{"compound": "Bi25VO40", "space_group": "C2", "system": "vacant oxygen site, site 4c at 0.14 0.89 0.99, in the growth that favours it most", "method": "r2SCAN with HSE06 band edges", "remark": "further charges may be stable", "ΔH_f (E_F = E_VBM + E_g/2) [eV]": -0.94}
{"compound": "Zr3(AsO4)4(O2)2", "space_group": "P-1", "system": "(0 1 0) surface, O-terminated, with O and O beneath", "method": "r²SCAN", "displacement of surface oxygen atoms away from the middle of the slab [Å]": -0.02}
{"compound": "Y4Pd3Si", "space_group": "Pmm2", "system": "(0 1 0) surface, Y2Pd2-terminated, with Y2PdSi beneath and, on the other side, Y2PdSi-terminated, with Y2Pd2 beneath", "method": "r²SCAN", "mean surface excess energy per unit area [J/m²]": 1.30, "mean surface stress (f_xx + f_yy)/2 (tension positive) [N/m]": 1.2}
{"compound": "Ag2HgGeS4", "space_group": "Pc", "system": "lanthanum-for-mercury substitution", "method": "DD-RSH-CAM", "trap level E_t − E_v (+1/0) [eV]": 1.93, "trap depth E_c − E_t (+1/0) [eV]": 0.01}